Calculated properties

PbFCl-type GdOCl, Se(Cl) defect, substitution level 1/8 / SOGGA / net spin moment of the cell 57 μB / largest spin moment on one atom 6.794 μB
CuAgNi6 (P-1) / DFT-r2SCAN / calculated band gap 0.00 eV
Y5CS5 (C2/m), (010) surface, 8.1 Å thin film / DFT (LDA) / surface energy 0.82 J/m²
SrAu2AgZn2 (P-3m1), (11-20) surface, 4.5 Å film / DFT-HSE06 (remark: doubtful: it includes the strain energy of another functional's geometry) / surface energy 0.77 J/m²
Ni6Pt2Fe (C2/m) / DFT-HSE06 (remark: doubtful: the cells may be in different spin or electronic states, so their differences needn't come from the stated change) / magnetic moment 0.97 μB per atom
Bi5GaBa2 (I4mm), Pb(Bi) defect (12-fold site), substitution level 1/20 / PET-OMat-S (machine-learned potential) / substitution energy 0.09 eV
WTa2Si2 (P4/mbm) / r2SCAN+SOC / density of states within about 0.4 eV of the Fermi level 0.512 states/eV per atom
FeY4Ge8 (Pmm2), neutral Ge(i) defect, simulation box of 26 atoms / DFT-r2SCAN / largest shift of a host atom 0.321 Å
SnSi2Ge3 (P-4m2), Bi(Ge) defect (site 2 of 4), substitution level 1/12 / r2SCAN+SOC / substitution energy 1.60 eV
AlMo5Nb6 (Immm), (001) surface, 13.6 Å thin film / DFT-HSE06 / work function 4.79 eV
HfTaNbTe6 (Cm) / rev-vdW-DF2 / density of states within about 0.4 eV of the Fermi level 0.557 states/eV per atom / energy of mixing from HfTa2Te6 and HfNb2Te6 in the C2/m structure -1.893 meV/atom
In6Ir4Ba (I-42m) / PET-MAD-S 1.6 (machine-learned potential) / bulk modulus 103 GPa
Al3CoRhIr (P4mm), (110) surface, 8.3 Å thin film / DFT-HSE06 / calculated band gap 0.00 eV
Sc2NO (C2/c) / DFT (LDA) (remark: doubtful: it includes the strain energy of another functional's geometry) / formation energy -3.14 eV per atom
Nb2Ba2O7 (Cmc2_1), Zr(Nb) defect (6-fold site), substitution level 1/8 / HISS / calculated gap between filled and empty levels 2.709 eV / net spin moment of the cell 1 μB / largest spin moment on one atom 0.581 μB
HfGeO4 (I41/a), (101) surface, 4.4 Å film / DFT-r2SCAN / electron affinity 3.17 eV
Zn5Ag2Ir (C2/m), Pt(Ir) defect, substitution level 1/4 / r2SCAN+rVV10 / density of states within about 0.4 eV of the Fermi level 0.275 states/eV per atom
AlZnCu2Se4 (I-42m) / SCAN+rVV10 / density of states within about 0.4 eV of the Fermi level 0.494 states/eV per atom
Rh4Fe16MoCr3 (P-43m) / MACE-MPA-0 (machine-learned potential) / volume 12.1 Å³ per atom
Ca4Ir4Ga2SiGe (I4mm) / DFT-r2SCAN / formation energy -0.76 eV per atom
InZnScY (F-43m), neutral Y(Zn) defect, simulation box of 32 atoms / DFT-HSE06 / density of states within about 0.4 eV of the Fermi level 0.686 states/eV per atom
H6CdI2C2N2O2 (P-1), neutral V(I) defect, simulation box of 30 atoms / TM / net spin moment of the cell 1 μB / largest spin moment on one atom 0.286 μB
GaIn3S4 (P2/m), Se(S) defect (site 1 of 4), substitution level 1/16 / DFT-PBEsol (remark: doubtful: it relaxed to a cell whose proportions differ from the given one's by over 8%) / calculated widest gap near the Fermi level 0.943 eV / calculated gap between filled and empty levels 0.943 eV
hexagonal VCsCl3, (11-20) surface, 7.2 Å thin film / DFT-r2SCAN (remark: not the ground state) / electron affinity 1.95 eV
D1a Ni4Mo, (100) surface, 8.5 Å thin film / DFT (LDA) / density of states within about 0.2 eV of the Fermi level 1.054 states/eV per atom
InCuRhZr (F-43m) / MS-PBEl / density of states within about 0.2 eV of the Fermi level 0.678 states/eV per atom / mean Fermi velocity 3.747 10⁵ m/s
Sc2YN (R-3m), neutral V(Y) defect, simulation box of 36 atoms / vdW-DF3-opt2 / density of states within about 0.4 eV of the Fermi level 0.988 states/eV per atom
AlNiPt2Co2 (P4mm), (110) surface, 3.8 Å thin film / HSE03 / work function 4.80 eV
K2MoO2S2 (C2/c), (001) surface, 8.2 Å film / DFT-HSE06 / calculated band gap 3.52 eV
LuMoO4Cl (P-1), (001) surface, 13.0 Å film / DFT-PBEsol / ionization energy 8.00 eV
CuAuBa2 (R3m), (11-20) surface, 11.4 Å thin film / mBEEF (remark: doubtful: it includes the strain energy of another functional's geometry) / surface energy 0.46 J/m²
Cs2La2SnPbF12 (P3) / DFT-r2SCAN / volume 17.4 Å³ per atom